Q: What does rev-vdW-DF2 give for the reaction Ru(tmm)(CO)2* → Ru(CO)2* + tmm* on Ru(0001) precovered with 9.8 O per nm² (1.02 nm² cell, tmm: trimethylenemethane) (remark: the layer rearranges into a higher form than its reference, and a lower one may exist; the barrier may be too low, as DFT didn't follow the whole path; DFT didn't follow the whole path)?
A: The TS Ru···C distance (bond cleavage) is 2.81 Å, the magnitude of the TS imaginary frequency with the slab atoms held fixed is 55 cm⁻¹, the net atomic Bader charges summed over the adsorbate in the transition state is -0.31 e and the ΔZPE‡ (forward) is -0.05 eV.